Simulation summary

T-phase (P42/nmc) HfO2 (101) film with 6 layers of metal ions and vacuum on both sides, bare slab with 2 In replacing Hf in the second cation layer and 1 oxygen vacancy per 45 Å² in-plane cell, indices in the 3.6 × 3.6 × 5.2 Å basis by r²SCAN+rVV10 (remark: not checked against measurements; the doped film is only metastable) -> solution energy (taking up bixbyite In2O3 and giving off monoclinic HfO2) 0.142 eV per In, change on doping in the vacuum-level step (face near the dopants minus far face) -0.92 eV